Compound; Space group; System; Functional; Remark; Surface energy σ [J/m2]
Nb2SbO6F(110) surface; Imma; -; DFT (r2SCAN); perhaps lowered by a distortion; 0.78
Ba2Ca2P2O; I4/mmm; (001) surface; r2SCAN+rVV10; -; 0.44
La2Mn3IrSi4(102) surface; P-4m2; -; DFT (r2SCAN); -; 1.42
AgBO2; Cc; (100) surface; DFT (r2SCAN); -; 0.41
quadruple perovskite SrCu3Fe4O12(100) surface; -; -; DFT (r2SCAN); -; 1.21
Ta4BeB3(211) surface; Amm2; -; DFT (r2SCAN); -; 3.48
Cs2SiP2(100) surface; Ibam; -; DFT (r2SCAN); -; 0.16
Sc2Au; Pnma; (010) surface; DFT (r2SCAN); -; 1.51